DFT results

| compound | system | method | remark | result |
|---|---|---|---|---|
| single gas-phase pair of neutral Ni and Hg atoms | lowest electronic state found, relative to the separated-atom limit | scalar-relativistic ωB97M-V | not checked against measurements | interaction energy at a separation of 0.35 Å 7896.6 eV; interaction energy at a separation of 0.4 Å 5378.0 eV; interaction energy at a separation of 0.45 Å 3792.8 eV; interaction energy at a separation of 0.5 Å 2734.6 eV; interaction energy at a separation of 0.6 Å 1448.7 eV; interaction energy at a separation of 0.7 Å 797.6 eV |
| substrate-free Hf0.5Zr0.5O2 film 16 cation layers thick, cut parallel to the (110) plane of the monoclinic P21/c crystal | alternating Hf and Zr planes, bare surfaces | one-shot HSE06 on r2SCAN+rVV10 orbitals and geometries | this method missed its lab check; the k-mesh can miss a band edge | E_vac − E_VBM(bulk) on the side with the higher vacuum level 6.97 eV; ionisation energy from the bulk band edge (face with the lower vacuum level) 6.81 eV |
| SiBr* on Si-terminated C54-TiSi2(111) | - | r2SCAN+rVV10//rev-vdW-DF2 | the same calculation in rev-vdW-DF2 missed its lab check | formation energy taking SiH4(g), HBr(g) and H2(g) as reference states -0.97 eV |
| Ga1 N1 | defect pair of interstitial F and a Ga vacancy defect, charge -1, spin 1/2, about C1 symmetry, nucleus: N with 4 Ga at 1.94 to 1.96 Å, 2.93 Å from the atom with the most spin | PBEsol on HSE06 geometries | - | ¹⁴N Fermi contact hyperfine constant 3.00 MHz; ¹⁴N anisotropic hyperfine constant b (A∥ = a + 2b) 1.88 MHz; ¹⁴N NQCC -0.17 MHz; site spin magnetisation (Voronoi-cell integration) 0.034 electrons |
| column-ordered Sc-substituted GaN (33.3% of cations, whole columns along c) in the layered hexagonal structure with the buckling fixed at zero | σ = 0, Ga32Sc16N48 supercell | r2SCAN+rVV10 | - | Ga effective coordination number 4.1; average bond distance of Ga to its bonded neighbors 2.004 Å; Sc effective coordination number 4.7; average bond distance of Sc to its bonded neighbors 2.122 Å; N effective coordination number 4.2; average bond distance of N to its bonded neighbors 2.041 Å |
| tetragonal Al3Zr | D0₂₃ structure | HSE06 hybrid DFT | not checked against measurements | spin-summed Fermi surface area 15.7 Å⁻²; ⟨vF⟩ 8.69 ×10⁵ m/s; Fermi-level DOS per atom 0.209 states/(eV atom) |
| surface reaction CH2CHCHCCH2* → CH2CCHCCH2* + H* on the Si-terminated PtSi(011) surface (axes b < a < c) | - | rev-vdW-DF2 | this method missed its lab check | energy barrier for the surface reaction from the adsorbed initial state 1.78 eV; ETS − E(gas-phase reactant) -1.13 eV |
| amorphous In-Ga oxide (In:Ga = 1:1) | In atom (bonded to 5 O and 1 H; to 6 O without the defect; 2.01 Å from the defect) at an O vacancy holding one H (charge +1; as H on metal; the missing O was bonded to 1 In and 2 Ga; nearest metals Ga at 1.7 Å, In at 2.2 Å, Ga at 2.8 Å, In at 3.4 Å and Ga at 3.6 Å) | HSE06 on r2SCAN geometries | such values missed their lab check, which had only other elements; a learned potential made the glass; includes a lasting rearrangement of the glass | ¹¹⁵In NQCC (C_Q) -209 MHz |